{"compound": "rock-salt ScSb", "space_group": "Fm-3m", "method": "r²SCAN", "phonon-limited resistivity at 300 K along the most conductive direction (r2SCAN) [micro-ohm cm]": 16.80, "ratio of the largest to the smallest principal resistivity calculated with r2SCAN": 1, "r2SCAN electron-phonon resistivity at 77 K in the Ziman approximation [micro-ohm cm]": 2.22, "r2SCAN phonon-limited TCR at 300 K [% per K]": 0.37, "τ_Drude (300 K, r2SCAN) [fs]": 42.0, "intraband plasma energy at the r2SCAN level [eV]": 2.63}
{"compound": "Ca7Tl3N2", "space_group": "Cmmm", "method": "r²SCAN", "phonon-limited resistivity at 300 K along the most conductive direction (r2SCAN) [micro-ohm cm]": 20.87}